With DFT (r2SCAN), we obtain for Pd5Pt4Zn [Pmmm] a Vzz at the Zn nucleus of 3.50 ×10²¹ V/m², an asymmetry parameter η of the Zn EFG tensor of 0.07, an abs(CQ) for Zn of 10.3 MHz and a highest Zn NQR frequency of 3.10 MHz.
With DFT (r2SCAN), we obtain for MgAu4Al2 [P63/mmc] a mean interband ε″ (800–2500 nm) of 43.
Calculations on CsKS3Zr [C2/c] with r2SCAN+rVV10 yield a minimum zirconium–sulfur bond distance d_min of 2.37 Å, a minimum potassium–sulfur bond distance d_min of 3.02 Å and a minimum cesium–sulfur bond distance d_min of 3.54 Å.
With hybrid DFT (HSE06), we obtain for CeEr2Rb3S6 [C2/m] (remark: 4f levels left out) a calculated Eg of 2.97 eV.
With r2SCAN+rVV10, we obtain for La3P2 [P-3m1] an elastic constant C11 of 85.8 GPa, an elastic constant C12 of 31.6 GPa, an elastic constant C13 of 25.4 GPa, an elastic constant C33 of 72.1 GPa, an elastic constant C44 of 13.2 GPa and an elastic constant C14 of -1.0 GPa.
With DFT (r2SCAN), we obtain for Hf2Mn9Sc [P1] a V/N of 16.1 Å³/atom.
Calculations on FeNb2O6 [Pbcn] with r2SCAN+U yield a density of 5.39 g cm⁻³.
Calculations on Cs2KPmCl6 [P21/c] with r2SCAN+rVV10 yield an average volume of cesium atoms by Bader partitioning of 40.2 Å3, an average volume of potassium atoms by Bader partitioning of 20.1 Å3, an average volume of promethium atoms by Bader partitioning of 17.6 Å3 and an average volume of chlorine atoms by Bader partitioning of 37.4 Å3.